Computed values

Task: estimate the HISS result for interstitial H near the interface of nitrided SiO2 on 4H-SiC(11-20) (3.8 Å into the amorphous SiO2 from interface 2, bonded to 1 N at charge +1, bonded to 1 Si at charge -1) (remark: one site in one model; one charge is only metastable; its depth differs with its charge; the same calculation in HSE06 missed its lab check).
Answer: Fermi level above the 4H-SiC VBM at which charge states +1 and 0 have equal formation energy 4.31 eV